Computed values

P at the fcc Cu Σ13(510)[001] STGB (substituting for Cu, 3.07 solute atoms per nm²) was studied in r2SCAN, where its shortest P-Cu distance equals 2.27 Å, its Bader charge of the P solute equals -0.53 e and its expansion normal to the boundary, relative to the clean one equals -0.03 Å.